Calculated properties

CuPd6Sb2 (No. 12) by r2SCAN -> principal EFG component V_zz at the Cu site 2.69 ×10²¹ V/m², quadrupole asymmetry parameter for copper 0.84, Cu quadrupolar coupling magnitude 14.3 MHz, highest ν_NQR(Cu) 7.94 MHz, principal EFG component V_zz at the Sb site 4.85 ×10²¹ V/m², quadrupole asymmetry parameter for antimony 0.48
YMg2Zn9 (R-3m) by r2SCAN -> principal EFG component V_zz at the Y site 1.88 ×10²¹ V/m², quadrupole asymmetry parameter for yttrium 0.00, principal EFG component V_zz at the Mg site -0.15 ×10²¹ V/m², quadrupole asymmetry parameter for magnesium 0.00, Mg quadrupolar coupling magnitude 0.733 MHz, highest ν_NQR(Mg) 0.220 MHz